{"compound": "K2TaNbO6", "space_group": "Pm", "system": "neutral oxygen monovacancy (V_{O}) (site 5 of 5), 30-atom cell, from the pure elements", "method": "BLYP", "remark": "doubtful: it includes the strain energy of another functional's geometry", "formation energy [eV]": 5.2}
{"compound": "GeSi5", "space_group": "I-4m2", "system": "neutral silicon monovacancy (V_{Si}) (site 3 of 3), 30-atom cell, Ge-rich", "method": "RPBE", "remark": "doubtful: it includes the strain energy of another functional's geometry", "formation energy [eV]": 2.8}
{"compound": "ordered Sn0.125Ge0.875", "space_group": "P3m1", "system": "neutral oxygen in an interstitial position (O_{i}), 32-atom cell, Ge-rich", "method": "DFT (PBEsol)", "formation energy [eV]": -1.5}
{"compound": "TaNbCN", "space_group": "R3m", "system": "neutral tantalum-on-niobium antisite defect (Ta_{Nb}), 28-atom cell, from the pure elements", "method": "DFT (PBE)", "formation energy [eV]": 0.1}
{"compound": "pyrite-type PtSb2", "space_group": "Pa-3", "system": "neutral platinum-on-antimony antisite defect (Pt_{Sb}), 24-atom cell, Sb-rich", "method": "r2SCAN+rVV10", "remark": "doubtful: it includes the strain energy of another functional's geometry", "formation energy [eV]": 3.4}
{"compound": "HfZrGe2O8", "space_group": "I-4", "system": "neutral copper in an interstitial position (Cu_{i}), 24-atom cell, from the pure elements", "method": "DFT (PBE)", "formation energy [eV]": 5.5}
{"compound": "SnPtTe4", "space_group": "P2/m", "system": "neutral C interstitial, 24-atom cell, from the pure elements", "method": "MACE-MPA-0 (machine-learned potential)", "formation energy [eV]": 3.4}
{"compound": "ordered Sc0.5In0.5N", "space_group": "P-1", "system": "neutral scandium monovacancy (V_{Sc}) (site 2 of 2), 24-atom cell, from the pure elements", "method": "DFT (PBEsol)", "remark": "doubtful: it relaxed to a cell whose proportions differ from the given one's by over 8%", "formation energy [eV]": 9.2}
{"compound": "In2Al2Se3Te3", "system": "neutral tellurium-on-indium antisite defect (Te_{In}) (5-fold site) in a sheet, 20-atom cell, from the pure elements", "method": "SevenNet-l3i5 (machine-learned potential)", "formation energy [eV]": 1.1}
{"compound": "ordered Sn0.5Si2.5N4", "space_group": "Pm", "system": "neutral tin self-interstitial (Sn_{i}), 28-atom cell, from the pure elements", "method": "r2SCAN meta-GGA", "formation energy [eV]": 5.0}
{"compound": "BeSe", "space_group": "P6_3mc", "system": "neutral beryllium self-interstitial (Be_{i}), under -3% of biaxial strain in the (0001) plane, 36-atom cell, Se-rich", "method": "optB88-vdW", "remark": "doubtful: it includes the strain energy of another functional's geometry", "formation energy [eV]": 6.7}
{"compound": "HgP4", "space_group": "P2_1/c", "system": "neutral phosphorus monovacancy (V_{P}) (next to 2 P), 40-atom cell, P-rich", "method": "DFT-LDA", "remark": "doubtful: it includes the strain energy of another functional's geometry", "formation energy [eV]": 1.5}
{"compound": "Hf2Zr2SnS10", "space_group": "P-3m1", "system": "neutral tin-on-zirconium antisite defect (Sn_{Zr}), 45-atom cell, from the pure elements", "method": "PET-OMat-S+D3(BJ) (machine-learned potential)", "formation energy [eV]": 4.0}
{"compound": "InAlAsSb", "space_group": "R3m", "system": "neutral In-on-As antisite, 28-atom cell, from the pure elements", "method": "PET-OMat-S (machine-learned potential)", "formation energy [eV]": 2.1}
{"compound": "B2NP", "space_group": "P3m1", "system": "neutral nitrogen-on-phosphorus antisite defect (N_{P}), 36-atom cell, from the pure elements", "method": "r2SCAN meta-GGA", "remark": "doubtful: it includes the strain energy of another functional's geometry", "formation energy [eV]": -1.9}
{"compound": "GeSi2O6", "space_group": "C2", "system": "neutral germanium monovacancy (V_{Ge}), 36-atom cell, from the pure elements", "method": "DFT (PBEsol)", "formation energy [eV]": 12.8}
{"compound": "BaSrSb4O12", "space_group": "P2/m", "system": "neutral oxygen monovacancy (V_{O}) (site 3 of 4), 36-atom cell, from the pure elements", "method": "DFT-LDA", "remark": "doubtful: it includes the strain energy of another functional's geometry", "formation energy [eV]": 3.8}
{"compound": "hexagonal InN", "system": "neutral oxygen in an interstitial position (O_{i}), 36-atom cell, N-rich", "method": "vdW-DF-cx", "remark": "doubtful: it includes the strain energy of another functional's geometry", "formation energy [eV]": 0.9}
{"compound": "TiNi2Al3", "space_group": "P-3m1", "system": "neutral nickel monovacancy (V_{Ni}), 24-atom cell, from the pure elements", "method": "DFT (PBE)", "formation energy [eV]": 1.5}
{"compound": "K2Se", "space_group": "I4/mmm", "system": "neutral potassium monovacancy (V_{K}), under +1.5% of biaxial strain in the (001) plane, 24-atom cell, K-rich", "method": "DFT (PBEsol)", "formation energy [eV]": 2.8}
{"compound": "ordered Ga0.4Al0.6P", "space_group": "Imm2", "system": "neutral phosphorus-on-gallium antisite defect (P_{Ga}), 30-atom cell, from the pure elements", "method": "PBE+D3(BJ)", "remark": "doubtful: it includes the strain energy of another functional's geometry", "formation energy [eV]": 2.6}
{"compound": "Y2Se3", "system": "neutral selenium monovacancy (V_{Se}) (6-fold site) in a sheet, 35-atom cell, Y-rich", "method": "MACE-MPA-0 (machine-learned potential)", "formation energy [eV]": 1.1}
{"compound": "Co3Ni3P2As4", "space_group": "Cm", "system": "neutral cobalt-on-phosphorus antisite defect (Co_{P}) (next to 3 Co and 2 Ni), 24-atom cell, from the pure elements", "method": "DFT (PBE)", "remark": "doubtful: it includes the strain energy of another functional's geometry", "formation energy [eV]": 2.1}
{"compound": "W2Mo2S7Se", "space_group": "Pm", "system": "neutral selenium-on-sulfur antisite defect (Se_{S}) (site 6 of 7), 24-atom cell, from the pure elements", "method": "PBE+D3(BJ)", "formation energy [eV]": 0.6}